DFT results

r2SCAN+rVV10 run on Co3 O12 Te4 Zn1 in P1̄ (remark: not the ground state) finished: atomic volume = 11.9 Å^3/atom
DFT-HSE06 run on skutterudite SrPt₄Ge₁₂, Ga-for-Ge substitution, 1 in 24 (remark: doubtful: this method may have relaxed the cell to another structure than the given one) finished: energy of substitution = -0.01 eV
DFT-PBEsol run on PrLiIn5 in P4/mmm finished: cell parameter a = 4.713 Å, c-axis length = 7.474 Å, crystal density = 7.220 g/cc, mean nearest-neighbor separation = 2.925 Å, Pr–neighbour distance averaged over the 12 closest atoms = 3.274 Å
r2SCAN+SOC run on Al1 Pd6 Sn2 in P6̄2m, Zn-for-Sn substitution, 16.7% Zn finished: electronic DOS in a window of about ±0.4 eV centered on the Fermi energy = 0.375 states/eV per atom
DFT-PBEsol run on Cd3 S1 Se4 Zn2 in R3m, (112̄0) surface plane, 8.3 Å film finished: E_surf = 0.34 J m⁻²
TASK run on F6 Hf1 Mn1 in Fm3̄m, neutral Hf-on-Mn antisite, 32-atom cell finished: total spin magnetic moment of the cell = 17 μ_B, largest on-site spin moment = 4.718 μ_B
DFT-HSE06 run on SnZnO2 in P-1 finished: computed minimum direct energy gap = 2.588 eV
DFT-PBEsol run on Ag1 Cs2 I6 La1 in P3̄m1, (101̄0) surface plane, 7.2 Å film finished: E_vac − E_CBM = 2.45 eV
DFT-r2SCAN run on As2 Mg1 Ni4 in P4₂/mnm, neutral Ni-on-Mg antisite, 28-atom cell, from the pure elements finished: formation enthalpy = 1.02 eV
DFT-PBEsol run on Na2 O6 Te1 Zr1 in R3̄ finished: lowest zone-centre optic mode frequency (negative when imaginary) = 74.86 cm⁻¹
DFT-PBEsol run on At1 Ba1 Bi1 Sr1 in R3m, (112̄0) surface plane, 10.0 Å film finished: E_surf = 0.49 J m⁻²
DFT-PBEsol run on Al3 In1 P4 in Cm, (010) surface plane, 9.8 Å film finished: E_vac − E_CBM = 4.01 eV
DFT-r2SCAN run on Al1 Mg3 Pd12 in P4/mmm, neutral Pd monovacancy (site 2 of 5), 32-atom cell, from the pure elements finished: formation enthalpy = 1.04 eV
DFT-HSE06 run on Al3 Ni2 Ru1 in P3̄m1 finished: electronic DOS in a window of about ±0.4 eV centered on the Fermi energy = 0.376 states/eV per atom
DFT-PBEsol run on TiTaNbRh in F-43m, (110) surface, 4.5 Å film (remark: doubtful) finished: electronic DOS in a window of about ±0.2 eV centered on the Fermi energy = 0.878 states/eV per atom
HSEsol run on Ge1 Sn1 in P6₃/mmc, (101̄1) surface plane, 10.9 Å film, hydrogen-capped (remark: doubtful: this k-mesh is coarse for a metal) finished: ionisation energy = 4.74 eV